{"formula": "Ir", "sg": "Fm-3m", "case": "He trapped at a vacancy, vacancies in equilibrium, under 1 bar of He, if no compound forms", "xc": "DFT (r2SCAN)", "remark": "not checked against measurements", "log₁₀ solubility of He (He/host atomic ratio) at 100 °C": -50.1, "log₁₀ solubility of He (He/host atomic ratio) at 400 °C": -30.6, "log₁₀ solubility of He (He/host atomic ratio) at 800 °C": -21.5}
{"formula": "W", "sg": "Im-3m, No. 229", "case": "Heᵢ center, under 1 bar of He, if no compound forms", "xc": "PBEsol on rescaled r2SCAN geometries", "remark": "not checked against measurements", "log₁₀ solubility of He (He/host atomic ratio) at 100 °C": -89.0, "log₁₀ solubility of He (He/host atomic ratio) at 400 °C": -51.7, "log₁₀ solubility of He (He/host atomic ratio) at 800 °C": -34.5}
{"formula": "Cu", "sg": "Fm-3m", "case": "He trapped at a vacancy, vacancies in equilibrium, under 1 bar of He, if no compound forms", "xc": "RPBE on rescaled r2SCAN geometries", "remark": "not checked against measurements", "log₁₀ solubility of He (He/host atomic ratio) at 100 °C": -40.5, "log₁₀ solubility of He (He/host atomic ratio) at 400 °C": -25.1, "log₁₀ solubility of He (He/host atomic ratio) at 800 °C": -17.9}
{"formula": "Ni", "sg": "Fm-3m, No. 225", "case": "Heᵢ center, ferromagnetic, under 1 bar of He, if no compound forms", "xc": "PBEsol on rescaled RPBE geometries", "remark": "not checked against measurements", "log₁₀ solubility of He (He/host atomic ratio) at 100 °C": -68.2, "log₁₀ solubility of He (He/host atomic ratio) at 400 °C": -40.3, "log₁₀ solubility of He (He/host atomic ratio) at 800 °C": -27.4}
{"formula": "TiSi₂", "sg": "Fddd, No. 70", "case": "Heᵢ center, under 1 bar of He, if no compound forms", "xc": "r2SCAN+rVV10 on rescaled r2SCAN geometries", "remark": "not checked against measurements", "log₁₀ solubility of He (He/host atomic ratio) at 100 °C": -60.3, "log₁₀ solubility of He (He/host atomic ratio) at 400 °C": -36.0, "log₁₀ solubility of He (He/host atomic ratio) at 800 °C": -24.8}